Relaxed structures from a DFT study of a Si vacancy near the interface of Si3N4 on Si(111)

They can include metastable forms and reference structures, such as a clean host or a free molecule. Learned potentials proposed many of the starting structures, and made any amorphous part.

A periodic cell (H25N83Si171, charge -4), relaxed in r2SCAN:
279
Lattice="11.5491 0 0 0 13.3358 0 -0.9832 0.6514 26.3475" pbc="T T T"
Si 1.602 3.414 0.51
Si 7.379 6.53 0.458
Si 11.125 6.702 0.48
Si 3.594 6.937 0.585
Si 5.247 3.631 0.734
Si 1.768 10.204 0.685
Si 5.669 10.227 0.74
Si 3.482 0.227 0.796
Si 11.21 0.334 0.754
Si 9.331 3.407 1.002
Si 9.302 10.252 0.952
Si 7.474 0.211 1.17
Si 1.614 5.713 1.193
Si 11.3 9.013 1.321
Si 7.452 8.874 1.43
Si 3.668 9.115 1.479
Si 1.567 12.425 1.516
Si 3.464 2.418 1.627
Si 7.243 2.506 1.631
Si 9.286 5.693 1.593
Si 5.419 5.788 1.576
Si 5.449 12.433 1.577
Si 11.312 2.438 1.738
Si 9.418 12.44 1.826
Si 1.71 5.68 3.686
Si 7.42 9.008 3.836
Si 11.32 9.032 3.76
Si 3.625 9.061 3.845
Si 5.409 5.742 3.949
Si 9.325 5.716 3.95
Si 1.625 12.445 3.897
Si 5.463 12.464 3.929
Si 3.529 2.543 3.986
Si 7.355 2.461 3.976
Si 11.303 2.419 4.053
Si 9.412 12.424 4.111
Si 1.681 7.896 4.557
Si 9.381 7.963 4.632
Si 3.559 11.288 4.627
Si 7.403 11.283 4.631
Si 11.319 4.671 4.677
Si 5.507 7.955 4.721
Si 11.324 11.239 4.705
Si 1.68 1.31 4.784
Si 9.314 1.345 4.762
Si 5.434 1.356 4.752
Si 7.365 4.67 4.755
Si 3.484 4.726 4.933
Si 1.823 7.802 6.949
Si 9.392 7.928 7.001
Si -0.215 11.276 7.046
Si 3.582 11.292 6.976
Si 7.395 11.292 7.007
Si 9.327 1.312 7.116
Si 1.683 1.408 7.138
Si 5.479 1.443 7.112
Si -0.165 4.559 7.052
Si 7.36 4.594 7.111
Si 5.395 7.87 7.081
Si 3.645 6.269 7.592
Si 1.966 3.713 7.717
Si -0.196 6.809 7.716
Si 1.697 10.075 7.684
Si 9.355 10.174 7.694
Si -0.239 0.216 7.811
Si 7.358 0.203 7.84
Si 9.355 3.547 7.828
Si 5.253 3.739 7.831
Si 7.41 6.847 7.763
Si 5.483 10.142 7.77
Si 3.598 13.515 7.771
Si 3.649 6.721 10.01
Si 1.706 10.161 10.011
Si 9.358 10.174 10.021
Si 1.658 3.515 10.097
Si -0.206 6.797 10.073
Si 7.415 6.817 10.117
Si 5.482 10.173 10.137
Si 3.632 13.485 10.108
Si 5.59 3.511 10.172
Si 9.349 3.471 10.212
Si 7.396 13.498 10.24
Si -0.251 13.558 10.185
Si -0.241 9.06 10.688
Si 3.619 2.389 10.794
Si 9.368 5.736 10.845
Si 3.559 8.946 10.774
Si 7.444 9.057 10.81
Si 1.702 12.387 10.839
Si 9.373 12.371 10.852
Si 1.723 5.728 10.954
Si -0.247 2.463 11.066
Si 5.536 5.708 11.071
Si 5.467 12.354 11.078
Si 7.438 2.362 11.15
Si -0.268 9.072 12.979
Si 3.609 2.349 13.094
Si 3.482 9.028 13.098
Si 7.402 9.075 13.133
Si 9.364 5.797 13.17
Si 9.382 12.344 13.18
Si 1.677 12.445 13.182
Si 1.779 5.792 13.357
Si -0.299 2.556 13.509
Si 5.601 5.728 13.521
Si 5.402 12.316 13.523
Si 7.485 2.297 13.624
Si 9.369 8.04 13.855
Si -0.196 11.248 13.862
Si 1.668 1.363 14
Si 1.54 8.046 14.048
Si 5.436 8.079 13.976
Si 7.451 11.242 14.002
Si 3.648 4.477 14.066
Si 3.393 11.108 14.137
Si -0.243 5.02 14.181
Si 9.536 1.063 14.278
Si 5.32 1.213 14.311
Si 7.636 4.652 14.324
H 7.633 11.043 15.479
N 9.679 8.22 15.587
N 5.383 8.696 15.608
N 0.144 11.212 15.619
N 1.945 1.459 15.723
N 3.537 3.88 15.685
H 7.127 2.141 15.791
N -0.539 5.871 15.822
N 1.043 8.423 15.795
N 2.999 10.452 15.804
H 9.389 9.128 15.942
N 9.862 13.584 15.858
N 8.093 4.809 16.04
N 4.772 1.226 16.064
H 6.149 8.368 16.192
Si 3.337 2.241 16.291
Si -0.421 7.611 16.292
Si 1.33 10.1 16.303
H 1.538 0.772 16.358
H -0.32 3.142 16.618
Si 9.722 5.01 16.629
Si 4.301 9.571 16.602
Si -0.582 12.393 16.641
N 7.155 2.248 16.807
N 10.283 3.394 16.875
Si 8.775 13.364 17.186
Si 7.108 3.94 17.257
Si 4.028 4.388 17.266
N 7.051 13.014 17.262
Si 5.939 1.153 17.355
N 5.631 4.607 17.527
H 3.224 7.637 17.497
H 8.183 7.863 17.535
H 3.511 12.425 17.562
H 1.996 5.435 17.652
N 5.222 10.569 17.663
N 9.677 11.907 17.664
N 0.65 13.047 17.724
N 3.664 8.508 17.783
N 3.248 2.869 17.883
N 2.932 5.524 18.033
N 10.84 8.158 18.044
N 1.001 10.395 18.018
Si 6.614 11.505 18.019
H 0.318 0.555 18.185
N 9.574 5.806 18.161
Si 9.65 2.717 18.297
N 9.388 1.041 18.434
Si 9.28 7.433 18.391
N 7.85 10.361 18.527
N 3.221 12.159 18.499
N 8.172 3.608 18.648
Si 1.555 11.932 18.7
H 10.104 5.385 18.915
N 5.128 1.433 19.011
Si 0.087 9.34 19.032
Si 9.246 11.216 19.132
H 0.153 3.504 19.188
Si 4.456 11.153 19.159
Si 4.436 8.376 19.291
Si 3.754 2.551 19.442
N 6.129 8.113 19.366
H 7.328 1.069 19.534
N -0.601 2.886 19.46
N 5.885 12.068 19.467
Si 3.07 5.572 19.741
Si 7.344 9.254 19.675
Si 8.687 0.669 19.938
H 1.635 1.708 19.919
N 8.478 7.78 19.992
N 10.347 10.162 20.004
N 3.705 7.121 20.141
Si 7.787 4.179 20.176
Si 5.581 13.583 20.161
N 4.056 4.157 20.27
N 6.602 5.416 20.289
N 4.129 9.815 20.254
N 8.59 12.329 20.306
N 1.181 9 20.355
N 1.506 11.969 20.436
N 2.433 1.976 20.491
N 1.518 6.107 20.535
Si 6.829 7.014 20.472
Si 2.201 7.687 20.831
H 9.083 7.886 20.815
N 9.278 4.526 20.941
Si 10.367 3.156 21.036
N 9.159 1.81 21.158
N 6.766 3.238 21.234
Si 5.497 4.413 21.225
N 7.193 9.939 21.209
N 4.37 12.957 21.257
Si 1.358 10.493 21.37
N 6.567 0.651 21.559
Si 2.767 12.517 21.616
Si 7.735 11.553 21.709
N 0.343 3.917 21.798
Si 10.213 10.11 21.785
Si 0.664 5.578 21.917
Si 7.602 1.959 21.977
Si 3.77 9.651 22.029
N 6.523 7.361 22.138
Si 2.061 1.964 22.211
N 2.743 10.938 22.329
N 2.737 8.262 22.37
Si 9.418 5.046 22.532
N 10.705 6.211 22.528
Si 6.599 8.981 22.547
N 0.148 10.454 22.517
N 9.115 11.177 22.593
Si 5.485 13.144 22.569
N 9.607 8.707 22.745
N 2.422 13.678 22.766
N 5.171 4.999 22.86
N 6.526 11.895 23.003
H 2.611 5.498 23.113
N 5.077 9.562 23.062
N 0.587 1.913 23.194
N 3.323 2.701 23.239
N 8.046 5.515 23.321
N 1.692 5.903 23.285
N 9.941 3.601 23.382
Si 6.447 6.117 23.396
Si 0.094 3.519 23.502
N 7.806 1.898 23.669
Si 10.478 7.488 23.657
Si 1.98 7.561 23.784
Si 8.903 9.931 23.79
Si 3.288 1.082 24.036
Si 4.375 3.866 24.007
N 4.956 13.921 23.998
N 0.427 8.225 24.11
N 7.286 9.542 24.073
Si 5.941 10.663 24.082
Si 0.195 9.963 24.186
Si 6.349 1.536 24.567
Si 9.116 2.675 24.596
N 5.595 2.996 24.849
Si 0.575 1.71 24.917
N 10.171 10.165 24.89
Si 8.337 5.722 25.019
H 3.916 7.968 24.989
H 2.039 11.182 25.006
N 6.708 6.46 25.139
N 9.663 6.9 25.118
N 0.623 3.494 25.163
H 6.253 3.667 25.244
N 2.959 7.683 25.176
H 4.968 12.27 25.242
H 3.333 5.562 25.327
N 1.122 10.851 25.279
N 2.161 1.002 25.386
N 10.333 1.476 25.351
N 3.857 4.698 25.393
H 10.12 11.046 25.383
N 5.05 11.262 25.382
N 8.535 4.046 25.587
H 7.672 13.354 25.629
H 8.137 11.28 25.849
N 7.046 0.775 25.872

A periodic cell (H25N83Si171, charge -3, net moment 1 μB), relaxed in r2SCAN:
279
Lattice="11.5491 0 0 0 13.3358 0 -0.9832 0.6514 26.3475" pbc="T T T"
Si 1.605 3.426 0.507
Si 7.4 6.54 0.455
Si 11.129 6.714 0.473
Si 3.602 6.951 0.574
Si 5.255 3.636 0.727
Si 1.773 10.213 0.68
Si 5.672 10.238 0.736
Si 3.487 0.243 0.807
Si 11.218 0.342 0.756
Si 9.307 10.266 0.942
Si 9.335 3.415 1.005
Si 7.482 0.219 1.17
Si 1.621 5.724 1.178
Si 11.304 9.027 1.308
Si 7.459 8.887 1.418
Si 5.43 5.797 1.546
Si 3.672 9.125 1.476
Si 1.574 12.435 1.521
Si 3.467 2.444 1.638
Si 7.248 2.513 1.628
Si 9.301 5.7 1.594
Si 5.455 12.445 1.577
Si 11.317 2.447 1.738
Si 9.425 12.448 1.828
Si 1.694 5.716 3.657
Si 11.323 9.052 3.75
Si 7.423 9.023 3.827
Si 3.629 9.067 3.842
Si 9.338 5.741 3.946
Si 5.458 5.782 3.907
Si 1.635 12.462 3.902
Si 5.462 12.479 3.928
Si 7.365 2.47 3.972
Si 3.538 2.574 4.004
Si 11.303 2.43 4.051
Si 9.415 12.431 4.111
Si 1.675 7.912 4.552
Si 9.385 7.987 4.631
Si 3.563 11.294 4.627
Si 7.402 11.294 4.627
Si 5.439 1.377 4.749
Si 7.385 4.68 4.739
Si 11.324 4.681 4.671
Si 5.519 7.972 4.723
Si 11.333 11.254 4.704
Si 1.686 1.337 4.786
Si 9.319 1.349 4.762
Si 3.518 4.808 4.86
Si 1.846 7.692 6.931
Si 9.38 7.968 6.999
Si -0.181 11.259 7.042
Si 3.586 11.274 6.973
Si 7.358 11.281 7.002
Si 9.329 1.279 7.113
Si 1.706 1.441 7.137
Si 5.456 1.474 7.106
Si -0.227 4.6 7.05
Si 7.42 4.627 7.092
Si 5.338 7.753 7.068
Si 3.607 5.854 7.511
Si -0.221 6.838 7.722
Si 1.726 10.008 7.672
Si 9.353 10.213 7.694
Si -0.214 0.214 7.819
Si 7.338 0.208 7.848
Si 9.355 3.504 7.846
Si 1.847 3.764 7.819
Si 7.413 6.871 7.761
Si 5.461 10.066 7.755
Si 3.6 13.514 7.779
Si 5.364 3.784 7.882
Si 3.644 6.619 9.965
Si 1.717 10.124 9.998
Si 9.354 10.162 10.019
Si -0.212 6.79 10.08
Si 7.409 6.805 10.119
Si 5.471 10.138 10.123
Si 3.628 13.472 10.113
Si 1.631 3.514 10.177
Si 5.592 3.511 10.228
Si 9.346 3.458 10.229
Si -0.25 13.533 10.19
Si 7.389 13.475 10.244
Si 3.561 8.877 10.737
Si -0.242 9.052 10.688
Si 3.611 2.375 10.806
Si 7.44 9.044 10.809
Si 1.703 12.356 10.834
Si 9.362 5.727 10.85
Si 9.369 12.353 10.854
Si 1.712 5.729 10.991
Si -0.268 2.426 11.094
Si 5.532 5.707 11.103
Si 5.458 12.327 11.072
Si 7.441 2.335 11.16
Si -0.269 9.066 12.979
Si 3.607 2.343 13.105
Si 3.481 8.994 13.076
Si 7.401 9.067 13.129
Si 9.36 5.79 13.176
Si 9.379 12.335 13.18
Si 1.677 12.429 13.175
Si 1.774 5.789 13.382
Si -0.299 2.548 13.528
Si 5.6 5.723 13.545
Si 5.396 12.299 13.519
Si 7.477 2.291 13.633
Si 9.367 8.035 13.855
Si -0.198 11.241 13.863
Si 1.669 1.348 14.004
Si 5.436 8.074 13.979
Si 7.449 11.233 14
Si 3.645 4.471 14.075
Si 1.536 8.042 14.055
Si 3.389 11.084 14.119
Si -0.249 5.018 14.193
Si 9.534 1.055 14.277
Si 5.314 1.197 14.316
Si 7.633 4.649 14.334
H 7.629 11.038 15.477
N 9.676 8.22 15.585
N 5.391 8.711 15.601
N 0.144 11.214 15.616
N 1.949 1.442 15.724
N 3.531 3.869 15.689
H 7.11 2.145 15.791
N -0.545 5.87 15.826
N 1.038 8.423 15.795
N 2.999 10.441 15.787
H 9.381 9.125 15.941
N 9.855 13.582 15.854
N 8.089 4.809 16.045
N 4.771 1.218 16.066
H 6.17 8.402 16.18
Si 3.335 2.231 16.298
Si -0.425 7.612 16.296
Si 1.329 10.1 16.302
H 1.533 0.762 16.363
H -0.315 3.155 16.634
Si 9.717 5.011 16.635
Si 4.303 9.573 16.6
Si -0.585 12.391 16.641
N 7.152 2.248 16.806
N 10.277 3.392 16.867
Si 8.772 13.363 17.187
Si 7.102 3.939 17.261
Si 4.021 4.383 17.27
N 7.049 13.013 17.263
Si 5.939 1.151 17.36
N 5.624 4.605 17.527
H 3.223 7.638 17.494
H 8.182 7.863 17.536
H 3.511 12.432 17.561
H 1.989 5.431 17.657
N 5.219 10.573 17.661
N 9.674 11.906 17.661
N 0.646 13.049 17.723
N 3.666 8.508 17.778
N 3.244 2.862 17.887
N 2.926 5.519 18.033
N 10.838 8.16 18.044
N 1.001 10.398 18.015
Si 6.612 11.506 18.023
H 0.31 0.555 18.185
N 9.572 5.807 18.166
Si 9.646 2.717 18.292
N 9.388 1.042 18.432
Si 9.278 7.434 18.395
N 7.848 10.362 18.528
N 3.219 12.162 18.496
N 8.169 3.607 18.648
Si 1.553 11.937 18.7
H 10.102 5.385 18.92
N 5.129 1.434 19.014
Si 0.087 9.342 19.03
Si 9.244 11.218 19.131
H 0.152 3.51 19.174
Si 4.452 11.155 19.157
Si 4.436 8.378 19.288
Si 3.753 2.549 19.447
N -0.601 2.893 19.45
N 6.129 8.116 19.367
H 7.331 1.074 19.537
N 5.882 12.069 19.47
Si 3.069 5.573 19.741
Si 7.343 9.258 19.677
Si 8.689 0.671 19.938
H 1.631 1.718 19.924
N 8.477 7.783 19.995
N 10.346 10.165 20.003
N 3.704 7.122 20.137
Si 7.786 4.181 20.177
Si 5.582 13.584 20.165
N 4.055 4.158 20.271
N 6.601 5.418 20.29
N 4.126 9.816 20.252
N 8.59 12.332 20.305
N 1.18 9.004 20.353
N 1.507 11.974 20.436
N 2.433 1.972 20.497
N 1.517 6.111 20.533
Si 6.828 7.017 20.471
Si 2.2 7.69 20.826
H 9.082 7.888 20.817
N 9.277 4.528 20.941
Si 10.369 3.162 21.024
N 9.164 1.815 21.157
N 6.766 3.241 21.236
Si 5.497 4.416 21.225
N 7.193 9.944 21.211
N 4.37 12.967 21.264
Si 1.359 10.497 21.369
N 6.572 0.653 21.563
Si 2.767 12.521 21.62
Si 7.734 11.559 21.709
N 0.339 3.921 21.795
Si 10.212 10.116 21.783
Si 0.661 5.582 21.912
Si 7.606 1.963 21.977
Si 3.77 9.654 22.027
N 6.524 7.366 22.139
Si 2.066 1.963 22.215
N 2.742 10.941 22.329
N 2.736 8.263 22.367
Si 9.42 5.05 22.531
N 10.704 6.218 22.524
Si 6.599 8.986 22.548
N 0.147 10.458 22.516
N 9.115 11.183 22.593
Si 5.486 13.15 22.574
N 9.606 8.713 22.747
N 2.423 13.678 22.778
N 5.173 5.003 22.862
N 6.525 11.899 23.006
H 2.607 5.501 23.11
N 5.076 9.564 23.064
N 0.593 1.923 23.2
N 3.328 2.703 23.241
N 8.047 5.519 23.321
N 1.687 5.905 23.284
N 9.945 3.615 23.393
Si 6.449 6.123 23.394
Si 0.096 3.53 23.5
N 7.811 1.907 23.67
Si 10.479 7.494 23.653
Si 1.978 7.565 23.778
Si 8.903 9.938 23.79
Si 3.293 1.089 24.042
Si 4.38 3.869 24.005
N 4.961 13.927 24.007
N 0.427 8.231 24.114
N 7.286 9.546 24.076
Si 5.939 10.668 24.081
Si 0.195 9.97 24.183
Si 6.354 1.544 24.569
Si 9.119 2.684 24.597
Si 0.581 1.725 24.919
N 5.6 3.005 24.855
N 10.171 10.176 24.892
Si 8.341 5.727 25.014
H 3.915 7.979 24.973
H 2.038 11.193 24.998
N 6.715 6.47 25.141
N 9.667 6.905 25.119
N 0.627 3.506 25.166
H 6.263 3.678 25.235
N 2.961 7.691 25.168
H 4.962 12.277 25.234
H 3.322 5.558 25.324
N 1.124 10.861 25.276
N 2.167 1.024 25.398
N 10.341 1.486 25.358
N 3.855 4.7 25.392
H 10.122 11.07 25.362
N 5.049 11.271 25.381
N 8.535 4.055 25.593
H 7.674 13.359 25.628
H 8.141 11.302 25.844
N 7.057 0.787 25.875

A periodic cell (H25N83Si171, charge -2), relaxed in r2SCAN:
279
Lattice="11.5491 0 0 0 13.3358 0 -0.9832 0.6514 26.3475" pbc="T T T"
Si 1.613 3.406 0.495
Si 7.424 6.528 0.465
Si 11.141 6.703 0.47
Si 3.619 6.948 0.579
Si 11.225 0.329 0.746
Si 5.275 3.617 0.71
Si 1.786 10.201 0.675
Si 3.497 0.206 0.779
Si 5.69 10.249 0.755
Si 9.344 3.401 0.998
Si 9.323 10.257 0.951
Si 7.491 0.206 1.156
Si 1.641 5.711 1.18
Si 11.319 9.014 1.3
Si 7.47 8.885 1.425
Si 5.442 5.777 1.543
Si 3.69 9.127 1.48
Si 1.578 12.416 1.511
Si 3.482 2.399 1.571
Si 7.262 2.496 1.607
Si 9.324 5.685 1.591
Si 5.466 12.458 1.619
Si 11.325 2.434 1.73
Si 9.432 12.444 1.826
Si 1.672 5.721 3.665
Si 7.436 9.035 3.833
Si 11.327 9.043 3.752
Si 3.65 9.102 3.846
Si 3.57 2.414 3.905
Si 7.367 2.458 3.94
Si 5.519 5.749 3.909
Si 9.346 5.749 3.932
Si 1.637 12.429 3.889
Si 11.303 2.407 4.043
Si 5.482 12.564 3.994
Si 9.421 12.429 4.11
Si 1.706 7.929 4.548
Si 3.546 4.63 4.632
Si 9.39 7.981 4.637
Si 7.395 11.322 4.647
Si 7.442 4.645 4.74
Si 11.315 4.666 4.655
Si 5.523 7.962 4.691
Si 11.331 11.239 4.701
Si 3.594 11.333 4.652
Si 1.678 1.292 4.765
Si 9.315 1.346 4.768
Si 5.476 1.474 4.923
Si 1.768 7.858 6.943
Si 3.72 4.304 6.986
Si -0.261 4.644 7.024
Si 5.522 7.923 7.044
Si 9.31 7.923 7
Si -0.238 11.22 7.04
Si 3.626 11.424 6.998
Si 7.344 11.454 7.021
Si 1.677 1.25 7.117
Si 9.34 1.294 7.125
Si 7.263 4.342 7.061
Si 5.52 2.289 7.326
Si -0.232 6.867 7.748
Si 1.755 10.148 7.706
Si 9.281 10.209 7.706
Si 3.771 0.382 7.772
Si 1.648 3.506 7.817
Si 9.345 3.523 7.836
Si 3.682 6.611 7.767
Si 7.39 6.664 7.753
Si 5.49 10.205 7.792
Si -0.267 13.474 7.832
Si 7.256 0.455 7.882
Si 5.619 3.35 10.017
Si 1.703 10.147 10.029
Si 9.34 10.156 10.027
Si 3.661 6.71 10.137
Si -0.227 6.796 10.097
Si 7.401 6.769 10.104
Si 3.621 13.465 10.095
Si 9.334 3.449 10.225
Si 1.669 3.484 10.201
Si 5.497 10.178 10.155
Si -0.256 13.518 10.203
Si 7.4 13.505 10.256
Si -0.251 9.056 10.696
Si 3.653 2.347 10.824
Si 3.575 8.968 10.803
Si 7.435 9.017 10.809
Si 9.356 5.71 10.854
Si 9.357 12.348 10.864
Si 1.706 12.369 10.854
Si 5.566 5.567 11.014
Si 1.694 5.722 10.984
Si -0.273 2.425 11.087
Si 5.465 12.365 11.088
Si 7.421 2.344 11.188
Si -0.276 9.068 12.987
Si 3.608 2.337 13.115
Si 3.484 9.017 13.123
Si 7.395 9.054 13.133
Si 9.356 5.787 13.178
Si 9.377 12.329 13.19
Si 1.677 12.435 13.195
Si 1.779 5.785 13.38
Si -0.294 2.545 13.525
Si 5.602 5.688 13.49
Si 5.401 12.307 13.533
Si 7.481 2.289 13.651
Si 9.365 8.03 13.862
Si -0.197 11.242 13.873
Si 1.672 1.352 14.02
Si 5.435 8.05 13.976
Si 7.446 11.223 14.002
Si 3.65 4.462 14.075
Si 1.532 8.043 14.056
Si 3.393 11.101 14.148
Si -0.25 5.016 14.187
Si 9.533 1.052 14.284
Si 5.319 1.201 14.329
Si 7.633 4.638 14.334
H 7.624 11.009 15.476
N 9.678 8.213 15.588
N 5.377 8.65 15.612
N 0.151 11.207 15.622
N 1.945 1.454 15.738
N 3.536 3.877 15.691
H 7.114 2.146 15.797
N -0.542 5.864 15.816
N 1.041 8.417 15.793
N 3.007 10.436 15.803
H 9.376 9.114 15.95
N 9.864 13.577 15.855
N 8.086 4.814 16.042
N 4.771 1.22 16.071
H 6.125 8.296 16.205
Si 3.338 2.238 16.305
Si -0.422 7.606 16.3
Si 1.336 10.093 16.31
H 1.532 0.774 16.379
H -0.315 3.154 16.632
Si 9.717 5.008 16.629
Si 4.31 9.553 16.609
Si -0.577 12.388 16.647
N 7.149 2.253 16.812
N 10.274 3.388 16.856
Si 8.778 13.358 17.188
Si 7.102 3.944 17.264
Si 4.027 4.392 17.274
N 7.055 13.01 17.258
Si 5.942 1.149 17.364
N 5.629 4.619 17.529
H 3.232 7.625 17.512
H 8.185 7.859 17.539
H 3.519 12.424 17.561
H 1.991 5.427 17.669
N 5.23 10.561 17.659
N 9.681 11.904 17.664
N 0.655 13.045 17.726
N 3.668 8.501 17.792
N 3.254 2.87 17.89
N 2.931 5.525 18.039
N 10.844 8.155 18.046
N 1.006 10.39 18.019
Si 6.62 11.5 18.019
H 0.314 0.546 18.193
N 9.581 5.805 18.159
Si 9.646 2.717 18.286
N 9.392 1.041 18.429
Si 9.281 7.43 18.398
N 7.857 10.359 18.532
N 3.227 12.153 18.496
N 8.172 3.61 18.647
Si 1.562 11.929 18.701
H 10.131 5.388 18.903
N 5.134 1.431 19.015
Si 0.094 9.335 19.036
Si 9.252 11.214 19.135
H 0.16 3.507 19.164
Si 4.462 11.148 19.157
Si 4.444 8.374 19.3
Si 3.762 2.551 19.448
N -0.598 2.896 19.441
N 6.137 8.116 19.374
H 7.337 1.068 19.536
N 5.89 12.065 19.464
Si 3.078 5.572 19.747
Si 7.351 9.258 19.683
Si 8.697 0.668 19.937
H 1.641 1.71 19.915
N 8.485 7.78 19.999
N 10.353 10.159 20.008
N 3.715 7.118 20.15
Si 7.793 4.182 20.177
Si 5.589 13.579 20.162
N 4.063 4.156 20.276
N 6.609 5.42 20.297
N 4.136 9.814 20.26
N 8.601 12.33 20.31
N 1.188 8.999 20.359
N 1.513 11.967 20.436
N 2.438 1.974 20.49
N 1.526 6.109 20.538
Si 6.835 7.018 20.479
Si 2.21 7.687 20.834
H 9.093 7.883 20.819
N 9.284 4.528 20.94
Si 10.375 3.161 21.015
N 9.171 1.815 21.154
N 6.773 3.239 21.235
Si 5.506 4.414 21.226
N 7.201 9.944 21.219
N 4.378 12.955 21.261
Si 1.366 10.492 21.371
N 6.578 0.649 21.561
Si 2.774 12.515 21.614
Si 7.745 11.559 21.716
N 0.346 3.917 21.792
Si 10.219 10.112 21.787
Si 0.67 5.579 21.915
Si 7.612 1.959 21.973
Si 3.778 9.655 22.035
N 6.528 7.368 22.148
Si 2.067 1.962 22.205
N 2.747 10.939 22.334
N 2.745 8.262 22.376
Si 9.426 5.047 22.529
N -0.836 6.213 22.527
N 0.155 10.451 22.52
Si 6.604 8.989 22.557
N 9.125 11.179 22.601
Si 5.492 13.142 22.57
N 9.614 8.709 22.756
N 2.426 13.678 22.762
N 5.184 4.999 22.866
N 6.537 11.901 23.016
H 2.615 5.497 23.113
N 5.082 9.57 23.077
N 0.593 1.914 23.189
N 3.328 2.701 23.241
N 8.055 5.521 23.324
N 1.696 5.901 23.29
N 9.949 3.612 23.393
Si 6.455 6.123 23.396
Si 0.099 3.521 23.492
N 7.815 1.902 23.669
Si 10.489 7.488 23.654
Si 1.986 7.56 23.782
Si 8.912 9.934 23.796
Si 3.295 1.08 24.027
Si 4.387 3.862 24
N 4.961 13.919 24.001
N 0.435 8.223 24.125
N 7.294 9.547 24.088
Si 5.949 10.672 24.093
Si 0.204 9.962 24.184
Si 6.357 1.531 24.562
Si 9.124 2.677 24.59
Si 0.585 1.709 24.904
N 5.604 2.994 24.855
N 10.182 10.176 24.902
Si 8.353 5.721 25.014
H 3.92 7.991 24.975
H 2.048 11.19 24.992
N 9.683 6.895 25.124
N 0.634 3.493 25.158
H 6.277 3.667 25.218
N 6.726 6.468 25.152
N 2.972 7.687 25.177
H 4.966 12.283 25.243
H 3.347 5.564 25.32
N 1.14 10.846 25.278
H 10.138 11.085 25.345
N 2.164 0.993 25.38
N 10.347 1.475 25.353
N 3.871 4.7 25.387
N 5.068 11.279 25.402
N 8.546 4.048 25.59
H 7.66 13.322 25.61
N 7.054 0.757 25.862
H 8.155 11.285 25.855
